formula	case	functional	remark	result
gas-phase ligand exchange Ti(N(CH3)2)4 + BH3 → TiH(N(CH3)2)3 + BH2N(CH3)2	-	ωB97M-V//ωB97X-D3(BJ)	-	quantum tunnelling correction factor at 100 °C from the Eckart model for the highest transition state 1; quantum tunnelling correction factor at 200 °C from the Eckart model for the highest transition state 1; quantum tunnelling correction factor at 300 °C from the Eckart model for the highest transition state 1; quantum tunnelling correction factor at 400 °C from the Eckart model for the highest transition state 1
gas-phase oxidative addition Ir(MeCp) + H2O → IrH(MeCp)(OH)	-	ωB97M-V//ωB97X-D3(BJ)	-	quantum tunnelling correction factor at 100 °C from the Eckart model for the singlet pathway's highest transition state 1; quantum tunnelling correction factor at 200 °C from the Eckart model for the singlet pathway's highest transition state 1; quantum tunnelling correction factor at 300 °C from the Eckart model for the singlet pathway's highest transition state 1; quantum tunnelling correction factor at 400 °C from the Eckart model for the singlet pathway's highest transition state 1
WF<sub>6</sub> + HI → WF<sub>5</sub>I + HF (gas-phase protonolysis)	-	ωB97M-V//ωB97X-D3(BJ)	-	quantum tunnelling correction factor at 100 °C from the Eckart model for the highest transition state 1.5; quantum tunnelling correction factor at 200 °C from the Eckart model for the highest transition state 1.3; quantum tunnelling correction factor at 300 °C from the Eckart model for the highest transition state 1.2; quantum tunnelling correction factor at 400 °C from the Eckart model for the highest transition state 1.1
gas-phase reaction Al(CH3)3 + Si(OOH)(OSiH3)3 → Al(OOSi(OSiH3)3)(CH3)2 + CH4	second reactant: a molecular model of a hydroperoxide; surface modeled: silica	ωB97M-V//ωB97X-D3(BJ)	another of the model's groups binds in the highest saddle, which may lie too low	quantum tunnelling correction factor at 100 °C from the Eckart model for the highest transition state 1; quantum tunnelling correction factor at 200 °C from the Eckart model for the highest transition state 1; quantum tunnelling correction factor at 300 °C from the Eckart model for the highest transition state 1; quantum tunnelling correction factor at 400 °C from the Eckart model for the highest transition state 1
gas-phase formation of Nb(SiH<sub>3</sub>)(CH<sub>3</sub>)<sub>3</sub>Cl and HCl from Nb(CH<sub>3</sub>)<sub>3</sub>Cl<sub>2</sub> and SiH<sub>4</sub> by silylation	-	ωB97M-V//ωB97X-D3(BJ)	-	quantum tunnelling correction factor at 100 °C from the Eckart model for the highest transition state 1; quantum tunnelling correction factor at 200 °C from the Eckart model for the highest transition state 1; quantum tunnelling correction factor at 300 °C from the Eckart model for the highest transition state 1; quantum tunnelling correction factor at 400 °C from the Eckart model for the highest transition state 1
gas-phase oxidative addition Mo(CH2CHCH2)Cp(CO) + Si2H6 → Mo(CH2CHCH2)(SiH3)2Cp(CO)	-	ωB97M-V//ωB97X-D3(BJ)	-	quantum tunnelling correction factor at 100 °C from the Eckart model for the highest transition state 1; quantum tunnelling correction factor at 200 °C from the Eckart model for the highest transition state 1; quantum tunnelling correction factor at 300 °C from the Eckart model for the highest transition state 1; quantum tunnelling correction factor at 400 °C from the Eckart model for the highest transition state 1
exchange reaction Si(CH<sub>3</sub>)<sub>3</sub>(N(CH<sub>3</sub>)<sub>2</sub>) (g) + AlH<sub>3</sub> (g) → SiH(CH<sub>3</sub>)<sub>2</sub>(N(CH<sub>3</sub>)<sub>2</sub>) (g) + AlH<sub>2</sub>(CH<sub>3</sub>) (g)	-	ωB97M-V//ωB97X-D3(BJ)	-	quantum tunnelling correction factor at 100 °C from the Eckart model for the highest transition state 1; quantum tunnelling correction factor at 200 °C from the Eckart model for the highest transition state 1; quantum tunnelling correction factor at 300 °C from the Eckart model for the highest transition state 1; quantum tunnelling correction factor at 400 °C from the Eckart model for the highest transition state 1
the gas-phase reaction MoOF4 + Si(OH)(CH3)(OSiH3)2 → Mo(OSi(CH3)(OSiH3)2)(OH)F4	second reactant: a molecular model of a silanol beside a methyl; surface modeled: a low-k organosilicate	ωB97M-V//ωB97X-D3(BJ)	-	quantum tunnelling correction factor at 100 °C from the Eckart model for the highest transition state 4.1; quantum tunnelling correction factor at 200 °C from the Eckart model for the highest transition state 2.3; quantum tunnelling correction factor at 300 °C from the Eckart model for the highest transition state 1.7; quantum tunnelling correction factor at 400 °C from the Eckart model for the highest transition state 1.5
gas-phase conversion of Rh(acac) to RhH<sub>2</sub>(acac) by oxidative addition of H<sub>2</sub>	acac: acetylacetonate	ωB97M-V//ωB97X-D3(BJ)	-	quantum tunnelling correction factor at 100 °C from the Eckart model for the singlet pathway's highest transition state 1; quantum tunnelling correction factor at 200 °C from the Eckart model for the singlet pathway's highest transition state 1; quantum tunnelling correction factor at 300 °C from the Eckart model for the singlet pathway's highest transition state 1; quantum tunnelling correction factor at 400 °C from the Eckart model for the singlet pathway's highest transition state 1
gas-phase abstraction pathway from Ga(C<sub>2</sub>H<sub>5</sub>)<sub>3</sub> + OH to Ga(C<sub>2</sub>H<sub>4</sub>)(C<sub>2</sub>H<sub>5</sub>)<sub>2</sub> + H<sub>2</sub>O	-	ωB97M-V//ωB97X-D3(BJ)	-	quantum tunnelling correction factor at 100 °C from the Eckart model for the highest transition state 1; quantum tunnelling correction factor at 200 °C from the Eckart model for the highest transition state 1; quantum tunnelling correction factor at 300 °C from the Eckart model for the highest transition state 1; quantum tunnelling correction factor at 400 °C from the Eckart model for the highest transition state 1
gas-phase oxidative addition Rh(acac)(cod) + HCl → RhH(acac)(cod)Cl	acac: acetylacetonate, cod: 1,5-cyclooctadiene	ωB97M-V//ωB97X-D3(BJ)	-	quantum tunnelling correction factor at 100 °C from the Eckart model for the highest transition state 1.3; quantum tunnelling correction factor at 200 °C from the Eckart model for the highest transition state 1.2; quantum tunnelling correction factor at 300 °C from the Eckart model for the highest transition state 1.1; quantum tunnelling correction factor at 400 °C from the Eckart model for the highest transition state 1.1
gas-phase ligand exchange via proton transfer RhCl(CO)2 + (CH3)2NNH2 → Rh(CH3N(CH3)NH)(CO)2 + HCl	-	ωB97M-V//ωB97X-D3(BJ)	-	quantum tunnelling correction factor at 100 °C from the Eckart model for the highest transition state 1; quantum tunnelling correction factor at 200 °C from the Eckart model for the highest transition state 1; quantum tunnelling correction factor at 300 °C from the Eckart model for the highest transition state 1; quantum tunnelling correction factor at 400 °C from the Eckart model for the highest transition state 1
the gas-phase reaction SiCl3(CH2CH2CH3) + SiH(OSiH3)3 → Si(OSiH3)3(SiCl2(CH2CH2CH3)) + HCl	second reactant: a molecular model of a hydride; surface modeled: silica	ωB97M-V//ωB97X-D3(BJ)	-	quantum tunnelling correction factor at 100 °C from the Eckart model for the highest transition state 1.7; quantum tunnelling correction factor at 200 °C from the Eckart model for the highest transition state 1.4; quantum tunnelling correction factor at 300 °C from the Eckart model for the highest transition state 1.2; quantum tunnelling correction factor at 400 °C from the Eckart model for the highest transition state 1.2
gas-phase ligand exchange Cu(dmap)2 + BH3 → CuH(dmap) + BH2OCH(CH2N(CH3)2)(CH3)	dmap: 1-dimethylamino-2-propoxide	ωB97M-V//ωB97X-D3(BJ)	-	quantum tunnelling correction factor at 100 °C from the Eckart model for the highest transition state 1; quantum tunnelling correction factor at 200 °C from the Eckart model for the highest transition state 1; quantum tunnelling correction factor at 300 °C from the Eckart model for the highest transition state 1; quantum tunnelling correction factor at 400 °C from the Eckart model for the highest transition state 1
gas-phase reaction Ru(chd)(CO)2 + SiF(OH)(OSiH3)2 → RuH(OSiF(OSiH3)2)(chd)(CO)2	second reactant: a molecular model of a silanol beside a fluoride; surface modeled: silica; chd: 1,3-cyclohexadiene	ωB97M-V//ωB97X-D3(BJ)	-	quantum tunnelling correction factor at 100 °C from the Eckart model for the highest transition state 2.7; quantum tunnelling correction factor at 200 °C from the Eckart model for the highest transition state 1.8; quantum tunnelling correction factor at 300 °C from the Eckart model for the highest transition state 1.5; quantum tunnelling correction factor at 400 °C from the Eckart model for the highest transition state 1.3
gas-phase formation of In(SiHCl<sub>2</sub>)(CH<sub>3</sub>)<sub>2</sub> and CH<sub>4</sub> from In(CH<sub>3</sub>)<sub>3</sub> and SiH<sub>2</sub>Cl<sub>2</sub> by silylation	-	ωB97M-V//ωB97X-D3(BJ)	-	quantum tunnelling correction factor at 100 °C from the Eckart model for the highest transition state 6.5; quantum tunnelling correction factor at 200 °C from the Eckart model for the highest transition state 2.7; quantum tunnelling correction factor at 300 °C from the Eckart model for the highest transition state 1.9; quantum tunnelling correction factor at 400 °C from the Eckart model for the highest transition state 1.6